compound  space group  case  theory  remark  result
cubic MnKCsH6  F-43m  -  DFT (LDA)  -  maximum atom-resolved spin moment 3.352 Bohr magnetons
hexagonal HfWS2Te2  P-6m2  neutral vacant Hf site, 24-atom cell, from the pure elements  rev-vdW-DF2  -  E_form 5.96 eV
rock-salt YSb  Fm-3m  (110) surface, 8.7 Å film  DFT-PBEsol  -  surface formation energy 1.15 J m⁻²
tetragonal TiZrO4  I-4m2  (100) surface plane, 7.8 Å film  DFT-r2SCAN  doubtful: it includes the strain energy of another functional's geometry  surface formation energy 0.79 J m⁻²